DFT results

formula & space group & case & functional & remark & result \\
\hline
Ru(dmbd)(CO)2* on a-Al2O3 (7.2 OH per nm²), formed via Ru(dmbd)(CO)3 → Ru(dmbd)(CO)2* + CO & - & reaction Ru(dmbd)(CO)2* + H2 → RuH(CO)2(dmbd·H)*, 1.11 nm² cell & ωB97M-V//r2SCAN+rVV10 & not checked against measurements; a higher saddle may lie on the way; an unconfirmed saddle; one patch of a glass that a learned potential made; the slab has a lower form & ΔE‡ (from the adsorbed state) 1.05 eV; apparent activation energy relative to the separated reactants 0.93 eV \\
Zn/Si co-substituted wurtzite GaN with cation-site fractions of 8.33% Zn and 8.33% Si & - & stress-free, one quasi-random Ga40Zn4Si4N48 cell & r2SCAN+rVV10 & - & mean BEC of Ga perpendicular to c 2.65 e; average cc component of the Born effective charge tensor of Ga 2.78 e; mean BEC of Zn perpendicular to c 1.86 e; average cc component of the Born effective charge tensor of Zn 2.01 e; mean BEC of Si perpendicular to c 3.16 e; average cc component of the Born effective charge tensor of Si 3.29 e \\
amorphous Si3N4 with surface densities of 4.3 NH2 and 4.3 NH per nm² & - & reaction N-H* + Ru(tmm)(CO)3 → N-Ru(CO)3(tmm·H)* (Ru(tmm)(CO)3 = tricarbonyl(trimethylenemethane)ruthenium) at a full inhibitor layer of CF3COOH (bound by CF3COOH + NH2* → C2O2F3* + NH3; 3.4 per nm²), 1.16 nm² cell & r2SCAN+rVV10 & not checked against measurements; its edge-sharing tetrahedra may be unusually reactive; one patch of a glass that a learned potential made; the slab has a lower form & reaction energy to the adsorbed products, relative to the separated reactants 0.62 eV \\
Sr-doped rock-salt MgO (8 Sr replacing Mg in 16 formula units) & - & one quasi-random cell, stress-free, space group P1, pseudocubic axes a ≤ b ≤ c & PBEsol on r2SCAN+rVV10 geometries & not checked against measurements & average Born effective charge of O along the a axis -2.19 e; mean Born charge of oxygen in the b direction -2.19 e; site-averaged BEC of O along c -2.15 e \\
dissociation of adsorbed SiH2Cl into SiHCl* and H* on Si-terminated C54 TiSi2(111) & - & - & rev-vdW-DF2 & - & length of the breaking Si-H bond in the transition state 2.36 angstrom; TS imaginary mode frequency with a frozen slab (absolute value) 76 cm-1; net atomic Bader charges summed over the adsorbate in the transition state -0.74 e; zero-point energy correction to the forward activation energy -0.05 eV \\
hydroxylated monoclinic HfO2 (-111) slab, 2.3 terminal OH and 2.3 bridging OH per nm², 4.6 OH per nm² replaced by Cl & - & reaction OH(surface) + 1/2 Cl2(g) → Cl(surface) + 1/2 O2(g) + 1/2 H2(g), 1.31 nm² cell & HSE06//r2SCAN+rVV10 & not checked against measurements & mean energy of reaction for building up this coverage from zero 1.38 eV \\
non-crystalline InGaZnO4 formed by cooling at 270 kelvin per picosecond & - & Ga atom (neighbours O at 1.81, 1.85 and 1.99 Å; H at 1.55 Å; nearest metal Zn at 2.70 Å; 1.55 Å from the defect) at interstitial H (charge -1; as H on metal; nearest metals Ga at 1.6 Å, Zn at 3.0 Å, In at 3.0 Å, Zn at 3.1 Å and Ga at 3.2 Å) & r2SCAN meta-GGA & not checked against measurements; a learned potential made the glass; usually not the lowest form at this charge; includes a lasting rearrangement of the glass; without the cell's charged background, about 0.2 eV higher per unit of positive charge; with the core hole its sign may differ & Ga 1s binding energy shift in the initial-state approximation, relative to the Ga mean in the pristine film -0.12 eV; initial-state Ga 1s core-level binding energy shift relative to the same atom in the defect-free structure 0.14 eV \\
amorphous WO3 surface bearing 4.1 OH groups per square nanometer, a model of the native oxide on W metal & - & reaction Hf(OiPr)4 → Hf(OiPr)3* + OiPr* (Hf(OiPr)4 = tetraisopropoxohafnium), 1.46 nm² cell & rev-vdW-DF2//r2SCAN+rVV10 & not checked against measurements; one patch of a glass that a learned potential made & reaction energy to the adsorbed products, relative to the separated reactants -1.42 eV \\
monoclinic zirconia & P21/c, no. 14 & C substitutional on O paired with a Ge substitutional on Zr, charge +2, on the O site with 3 Zr at 2.05 to 2.16 Å & r2SCAN meta-GGA & - & Zr Bader charge (one atom, 3.3 Å from the defect center) 2.67 e; O Bader charge (one atom, 3.4 Å from the defect center) -1.36 e; Zr Bader charge (one atom, 3.4 Å from the defect center) 2.59 e; O Bader charge (one atom, 3.6 Å from the defect center) -1.30 e; mean QTAIM charge q(O) of 2 atoms 3.8 Å from the centre of the defect -1.35 e; O Bader charge (one atom, 3.9 Å from the defect center) -1.30 e \\
reaction Pt(acac)2(g) + SiH4(g) → PtSi(s) + 2 CH3C(O)CHCCH2(g) + H2(g) + 2 H2O(g) & - & acac: acetylacetonate & ωB97M(2) with measured sublimation enthalpies and rev-vdW-DF2's formation energy of the solid & the same calculation in ωB97M-V missed its lab check & reaction enthalpy at 298 K 0.53 eV \\
cubic nickel monoaluminide & Pm-3m, no. 221 & In substitutional on Al, rich limits set by the pure elements or spontaneous vacancies, ignoring other compounds & PBEsol on r2SCAN geometries & not checked against measurements & In impurity formation energy in the Ni-rich limit, referenced to bulk In 0.15 eV; In impurity formation energy in the Al-rich limit, referenced to bulk In 1.27 eV \\
titanium–gallium neutral-atom pair in isolation & - & lowest electronic state found, classical scattering by the repulsive part of the potential, by centre-of-mass energy & scalar-relativistic LDA & not checked against measurements & momentum-transfer cross section at 100 eV 3.55 Å²; momentum-transfer cross section at 300 eV 2.12 Å²; momentum-transfer cross section at 1000 eV 1.08 Å²; momentum-transfer cross section at 3000 eV 0.553 Å² \\
otherwise H-terminated Si(001)-(2×1) with rebonded SB steps & - & reaction SiH2Cl2(g) → SiHCl2* + H* (dissociative adsorption) at the two atoms of the upper terrace's last dimer (bare Si and bare Si), 4.73 nm² cell & r2SCAN+rVV10 & not checked against measurements & adsorption energy of the reactant before it reacts (negative values mean binding) -0.32 eV; energy of the product relative to the separated reactants -2.38 eV \\
amorphous SiO2 with 4.1 OH per nm² & - & tricarbonyl(1,3-cyclohexadiene)ruthenium adsorbed on a full inhibitor layer of acetic acid (bound by AcOH + OH* → C2H3O2* + H2O; 3.4 per nm²), 1.45 nm² cell, gas at 10 Pa & transition-state theory on ωB97M-V//r2SCAN+rVV10 & not checked against measurements; one patch of a glass that a learned potential made; the slab has a lower form; with estimated vibrations & log10(θ) at adsorption-desorption equilibrium for the intact molecule, 250 °C, reactions ignored -7.3 \\
orthorhombic hafnium palladium phosphide (Hf5Pd9P7) & Amm2, no. 38 & r2SCAN structure, axes a < c < b & r2SCAN + spin-orbit coupling & - & ballistic-limit conductance per cross-sectional area, current crossing the (001) plane 0.142 ×10¹⁵ S/m²; ballistic-limit conductance per cross-sectional area, current crossing the (100) plane 0.135 ×10¹⁵ S/m²; ballistic-limit conductance per cross-sectional area, current crossing the (010) plane 0.0830 ×10¹⁵ S/m²; ballistic-limit conductance per cross-sectional area, current crossing the (110) plane 0.135 ×10¹⁵ S/m²; ballistic-limit conductance per cross-sectional area, current crossing the (101) plane 0.150 ×10¹⁵ S/m²; ballistic-limit conductance per cross-sectional area, current crossing the (011) plane 0.141 ×10¹⁵ S/m² \\
the aqueous equilibrium [Hf(OH)4(H2O)2] + C5H8O2 ⇌ [Hf(C5H7O2)(OH)3(H2O)] + 2 H2O & - & ligand, in any protonation state: acetylacetonate & DLPNO-CCSD(T)/CBS//B3LYP-D4 plus ωB97M-V/SMD solvation with no outer waters & not checked against measurements, and ωB97M-V/SMD's mean absolute error on binding constants is 8.1 log units & log K at 25 °C 7.1 \\